Calculated properties

| Compound | Case | Functional | Remark | C_Q (e²qQ/h) of ¹⁷O [MHz] | EFG asymmetry parameter η |
|---|---|---|---|---|---|
| a-InGaZnO4 | O atom (bonded to 1 In, 1 Ga and 2 Zn; 3.27 Å from the defect) at an O vacancy holding one H (charge -1; as H on metal; the missing O was bonded to 1 In, 1 Ga and 2 Zn; nearest metals Zn at 1.9 Å, Zn at 2.1 Å, In at 2.7 Å, Ga at 2.7 Å and Zn at 3.1 Å) | r2SCAN meta-GGA | such values missed their lab check; a learned potential made the glass; metals trap two of the electrons, and in HSE06 such forms are almost never as stable as charge +1 | 2.17 | 0.46 |